Simulation summary

## MgAg₇ (P-6m2)
PET-OMat-S (machine-learned potential) results
cell volume per atom: 17.9 Å^3/atom